Mo(CO)6 adsorbed on a full inhibitor layer of butanoic acid (bound by nPrCOOH → C4H7O* + O* + ½ H2; 3.9 per nm²), less one molecule per cell, on clean (110) surface of molybdenum (slab cell with a surface area of 1.54 nm²) was studied in r²SCAN+rVV10 (remark: it binds more strongly between the inhibitors), where its minimum interatomic distance between C of the adsorbed molecule and Mo of the substrate surface equals 2.11 Å, its minimum interatomic distance between O of the adsorbed molecule and Mo of the substrate surface equals 2.07 Å, its height of the precursor's Mo relative to the undisturbed layer's topmost non-H atom equals -1.9 Å and its Bader charge of the adsorbate equals -1.48 e.